{"formula": "bixbyite scandium oxide", "case": "H_i–H_i, charge 0, atom: O with 4 Sc at 2.07 to 2.17 Å, 2.2 Å from the defect", "xc": "PBEsol ΔSCF on r²SCAN geometries", "remark": "such values missed their lab check", "core-level O 1s binding-energy shift (relative to the perfect crystal) [eV]": -0.08}
{"formula": "an adatom of Sb on free-standing monolayer antimonene (buckled honeycomb)", "xc": "dielectric-dependent range-separated hybrid r²SCAN", "remark": "a charge is only barely stable; such values missed their lab check", "transition level above valence band (+1/0) [eV]": 0.12, "transition level below conduction band (+1/0) [eV]": 2.40, "transition level relative to the vacuum level (+1/0) [eV]": -5.50}
{"formula": "amorphous In-Ga-Zn-O (In:Ga:Zn = 3:2:1)", "case": "O atom (bonded to 2 In and 2 Ga; 2.48 Å from the defect) at an O vacancy holding one H (charge +1; as H on metal; the missing O was bonded to 3 In and 1 Ga; nearest metals In at 2.1 Å, In at 2.3 Å, In at 2.3 Å, Ga at 2.4 Å and Ga at 3.7 Å)", "xc": "r2SCAN meta-GGA", "remark": "such values missed their lab check; a learned potential made the glass; the sign means little, as η is near 1", "quadrupole coupling C_Q of ¹⁷O [MHz]": 3.30, "field-gradient asymmetry η": 0.99}
{"formula": "magnesium and titanium co-doped Al0.67Sc0.33N, rocksalt phase, at 4.17% and 4.17% of the cation sites, respectively", "case": "stress-free, Al28Sc16Ti2Mg2N48 SQS supercell, one configuration", "xc": "r²SCAN+rVV10", "volume per cation site [Å³]": 18.94}
{"formula": "amorphous In-Ga-Zn-O (In:Ga:Zn = 1:3:2)", "case": "In atom (neighbours O at 2.10, 2.12, 2.15 and 2.21 Å; H at 1.80 Å; nearest metal Zn at 3.03 Å; 1.8 Å from the defect) at an O vacancy with one H 2.4 Å away (charge 0; as H on metal; the missing O was bonded to 2 In, 1 Ga and 1 Zn; the metals nearest to the vacant site are In at 2.0 Å, In at 2.1 Å, Ga at 2.2 Å, Zn at 2.5 Å and Zn at 3.6 Å)", "xc": "r2SCAN meta-GGA", "remark": "not checked against measurements; a learned potential made the glass; this method's Ga and In couplings were 30 to 70% too small in two measured radicals; the isotropic part lacks core polarization; this form is never the stable one in HSE06", "isotropic ¹¹⁵In hyperfine coupling [MHz]": 88.0, "principal ¹¹⁵In hyperfine value (smallest in size) [MHz]": 80.0, "principal ¹¹⁵In hyperfine value (middle in size) [MHz]": 81.0, "principal ¹¹⁵In hyperfine value (largest in size) [MHz]": 103}
{"formula": "amorphous Si2N2O surface with 1.7 NH2/nm², 3.4 OH/nm² and 3.4 NH/nm²", "case": "etch step (*NH)2(*O)SiF + H2O(g) → (*NH)2SiF(OH) + *OH (H2O breaking the Si-O back bond), site: Si, initial bonds (Å): F 1.59, O 1.64, N 1.69, N 1.71, bond broken: 1.64 Å, cell area: 1.18 nm²", "xc": "r²SCAN+rVV10", "remark": "one patch of a glass that a learned potential made; one site of one small amorphous model; the surface is metastable, as it has a lower form", "Hirshfeld charge of the reacting H atom (at the transition state) [e]": 0.11}
{"formula": "hexagonal gallium nitride", "case": "P_N–Ca_Ga, M_tot = 0 μ_B at q = +3, M_tot = 1 μ_B at q = +2, metastable state at q = +3", "xc": "r2SCAN meta-GGA", "remark": "it has rearranged away from the named sites; one charge is never the lowest (negative U); the same atoms are lower as another defect; one charge would lose its carrier to a band; this method missed its lab check", "transition level above valence band (+3/+2) [eV]": -0.28, "transition level below conduction band (+3/+2) [eV]": 2.64}
{"formula": "the aqueous cleavage of the Si-C bond of Si(OH)2F-CH2SiH3 (a cluster model of SiC or SiCO) by H3PO4", "case": "3 further explicit waters, etchant at 1 mol/L, associative path", "xc": "LC-ωPBE-D3(BJ)/SMD//B3LYP-D4", "remark": "this method missed its lab check; the change with temperature is unreliable", "log10 of the Eyring rate per bond in s⁻¹ (80 °C, 1 mol/L of etchant)": -12.4, "log10 of the Eyring rate per bond in s⁻¹ (160 °C, 1 mol/L of etchant)": -9.9}